According to an optimally tuned hybrid (PBE-based), zinc-blende CdTe (space group F-43m) has a SR exact-exchange weight from optimal tuning of 31.8 % and a quadratic spread of the Wannier function used to tune the functional of 3.55 Å².
At the an optimally tuned hybrid (PBE-based) level, t-HfO$_{2}$ shows a SR exact-exchange weight from optimal tuning of 26.3 % and a quadratic spread of the Wannier function used to tune the functional of 1.15 Å².
At the an optimally tuned hybrid (PBE-based) level, CaNb$_{2}$O$_{4}$ (space group Pbcm, orthorhombic) shows a SR exact-exchange weight from optimal tuning of 12.5 % and a quadratic spread of the Wannier function used to tune the functional of 5.18 Å².
According to an optimally tuned hybrid (PBE-based), HfZrO4 (space group P-4m2) has a SR exact-exchange weight from optimal tuning of 25.6 % and a quadratic spread of the Wannier function used to tune the functional of 1.18 Å².
According to an optimally tuned hybrid (PBE-based), Ca$_{2}$PbO$_{4}$ (space group Pbam, orthorhombic) has a SR exact-exchange weight from optimal tuning of 20.4 % and a quadratic spread of the Wannier function used to tune the functional of 1.11 Å².
At the an optimally tuned hybrid (PBE-based) level, CaAs$_{2}$O$_{6}$ (space group P$\bar{3}$1m, trigonal) shows a SR exact-exchange weight from optimal tuning of 27.0 % and a quadratic spread of the Wannier function used to tune the functional of 0.86 Å².
At the an optimally tuned hybrid (PBE-based) level, ordered Mg$_{0.5}$Hg$_{0.5}$Se (space group I$\bar{4}$2d, tetragonal) shows a SR exact-exchange weight from optimal tuning of 32.8 % and a quadratic spread of the Wannier function used to tune the functional of 3.58 Å².
According to an optimally tuned hybrid (PBE-based), NaInNb(PO$_{4}$)$_{3}$ (space group R3c, rhombohedral) has a SR exact-exchange weight from optimal tuning of 34.2 % and a quadratic spread of the Wannier function used to tune the functional of 1.48 Å².
According to an optimally tuned hybrid (PBE-based), LaGeBO5 (space group P31) has a SR exact-exchange weight from optimal tuning of 28.4 % and a quadratic spread of the Wannier function used to tune the functional of 1.09 Å².
At the an optimally tuned hybrid (PBE-based) level, alpha-Bi2O2(SeO3) (space group Aem2) shows a SR exact-exchange weight from optimal tuning of 19.4 % and a quadratic spread of the Wannier function used to tune the functional of 1.43 Å².
At the an optimally tuned hybrid (PBE-based) level, ordered MgTe$_{0.25}$Se$_{0.75}$ (space group R3m, rhombohedral) shows a SR exact-exchange weight from optimal tuning of 44.8 % and a quadratic spread of the Wannier function used to tune the functional of 2.78 Å².
According to an optimally tuned hybrid (PBE-based), MgZn$_{2}$P$_{2}$ (space group P$\bar{3}$m1, trigonal) has a SR exact-exchange weight from optimal tuning of 21.6 % and a quadratic spread of the Wannier function used to tune the functional of 3.72 Å².
According to an optimally tuned hybrid (PBE-based), Ba$_{3}$Sc$_{4}$O$_{9}$ (space group R$\bar{3}$m, rhombohedral) has a SR exact-exchange weight from optimal tuning of 24.5 % and a quadratic spread of the Wannier function used to tune the functional of 1.77 Å².
According to an optimally tuned hybrid (PBE-based), Ba$_{5}$In$_{6}$O$_{14}$ (space group Cmc2$_{1}$, orthorhombic) has a SR exact-exchange weight from optimal tuning of 23.8 % and a quadratic spread of the Wannier function used to tune the functional of 1.48 Å².
According to an optimally tuned hybrid (PBE-based), perovskite CaZrS$_{3}$ has a SR exact-exchange weight from optimal tuning of 25.6 % and a quadratic spread of the Wannier function used to tune the functional of 2.47 Å².
At the an optimally tuned hybrid (PBE-based) level, orthorhombic SrSnO$_{3}$ (space group Pnma, orthorhombic) shows a SR exact-exchange weight from optimal tuning of 25.1 % and a quadratic spread of the Wannier function used to tune the functional of 1.14 Å².
At the an optimally tuned hybrid (PBE-based) level, AgCd2AlSe4 (space group I-42m) shows a SR exact-exchange weight from optimal tuning of 35.2 % and a quadratic spread of the Wannier function used to tune the functional of 2.80 Å².
At the an optimally tuned hybrid (PBE-based) level, ZnC$_{3}$O$_{3}$N$_{5}$H$_{5}$ (space group Cc, monoclinic) shows a SR exact-exchange weight from optimal tuning of 31.1 % and a quadratic spread of the Wannier function used to tune the functional of 3.67 Å².
According to an optimally tuned hybrid (PBE-based), Mg$_{2}$CdTe$_{3}$ (space group Cc, monoclinic) has a SR exact-exchange weight from optimal tuning of 40.2 % and a quadratic spread of the Wannier function used to tune the functional of 2.82 Å².
At the an optimally tuned hybrid (PBE-based) level, AgPt$_{2}$Se$_{2}$S$_{2}$ (space group P2/m, monoclinic) shows a SR exact-exchange weight from optimal tuning of 22.8 % and a quadratic spread of the Wannier function used to tune the functional of 2.58 Å².
At the an optimally tuned hybrid (PBE-based) level, monoclinic Cu$_{2}$SiS$_{3}$ shows a SR exact-exchange weight from optimal tuning of 25.3 % and a quadratic spread of the Wannier function used to tune the functional of 3.09 Å².
At the an optimally tuned hybrid (PBE-based) level, ordered Mg$_{0.5}$Zn$_{0.5}$S (space group Pna2$_{1}$, orthorhombic) shows a SR exact-exchange weight from optimal tuning of 36.9 % and a quadratic spread of the Wannier function used to tune the functional of 2.12 Å².
According to an optimally tuned hybrid (PBE-based), chalcopyrite AgGaTe$_{2}$ has a SR exact-exchange weight from optimal tuning of 30.4 % and a quadratic spread of the Wannier function used to tune the functional of 3.18 Å².
According to an optimally tuned hybrid (PBE-based), ZnGeO$_{3}$ ilmenite has a SR exact-exchange weight from optimal tuning of 25.8 % and a quadratic spread of the Wannier function used to tune the functional of 0.90 Å².